DFT results

| Crystal | Symmetry | Case | Functional | Remark | A<sub>iso</sub>(²⁹Si) [MHz] | Anisotropic HF interaction constant b for ²⁹Si (defined by A∥ = a + 2b) [MHz] |
|---|---|---|---|---|---|---|
| quartz (SiO<sub>2</sub>) | #154 | Li–Al defect pair (Li<sub>i</sub>–Al<sub>Si</sub>), charge +1, spin 1/2, about C1 symmetry, nucleus: Si with 4 O at 1.60 to 1.64 Å, 3.85 Å from the atom with the most spin | r²SCAN on HSE06 geometries | HSE06, which gave the structure, may spread the hole too far; the isotropic part lacks core polarization | 6.92 | -0.43 |
| 4H-SiC | P63mc | Re on Si's site, 4H polytype, charge 0, spin 1/2, on the hexagonal site of Si, about Cs symmetry, nucleus: Si with 4 C at 1.86 to 1.89 Å, 3.11 Å from the atom with the most spin | HSE06 | a mean over unlike nuclei or directions; the isotropic part lacks core polarization | -21.6 | -3.12 |
| cubic GaP | - | Si–Si defect pair (Si<sub>Ga</sub>–Si<sub>Ga</sub>), charge +1, spin 1/2, about C2v symmetry, nucleus: Si with 4 P at 2.28 to 2.31 Å, part of the defect and with the most spin, mean of 2 alike | r²SCAN on HSE06 geometries | the isotropic part lacks core polarization | -328 | -13.0 |
| beta-Si3N4 | P63/m | Bi on Si's site, charge 0, spin 1/2, about Cs symmetry, nucleus: Si with 4 N at 1.67 to 1.75 Å, 1.67 Å from the atom with the most spin, mean of 2 alike | HSE06 | this charge is never the stable one; the isotropic part lacks core polarization | 8.05 | -1.03 |
| Si<sub>2</sub>N<sub>2</sub>O | #36 | Ni dopant on a Si site, charge -1, spin 3/2, about C1 symmetry, nucleus: Si with 1 O at 1.63 Å and 3 N at 1.69 to 1.73 Å, 3.05 Å from the atom with the most spin | DD-PBE0 on HSE06 geometries | the isotropic part lacks core polarization | -0.48 | -0.39 |
| c-Si | - | Bi on a lattice site, charge 0, spin 1/2, about Td symmetry, nucleus: Si with 4 Si at 2.36 Å, 6.8 Å from the atom with the most spin, mean of 4 alike | DD-PBE0 on HSE06 geometries | the cell is far too small for this state; the isotropic part lacks core polarization | -6.53 | -0.12 |
| zinc-blende SiGe | - | vanadium at an interstitial site, an ordered alloy, charge 0, spin 1/2, about C3v symmetry, nucleus: Si with 4 Ge at 2.40 Å, 9.93 Å from the atom with the most spin, mean of 3 alike | PBEsol on HSE06 geometries | the ground state is unsure; the isotropic part lacks core polarization | 3.35 | -0.32 |
| hafnon (HfSiO<sub>4</sub>) | - | Y dopant on a Hf site, charge 0, spin 1/2, about C1 symmetry, nucleus: Si with 4 O at 1.60 to 1.66 Å, 1.66 Å from the atom with the most spin | DD-PBE0 on HSE06 geometries | the defect's images may have set the spin's place; the isotropic part lacks core polarization | 24.0 | -0.86 |
| zircon (ZrSiO<sub>4</sub>) | - | P–N defect pair (P<sub>Si</sub>–N<sub>O</sub>), charge -1, spin 1/2, about C1 symmetry, nucleus: Si with 4 O at 1.61 to 1.63 Å, 3.68 Å from the atom with the most spin | DD-PBE0 on HSE06 geometries | this charge is never the stable one; the isotropic part lacks core polarization | -0.05 | -0.57 |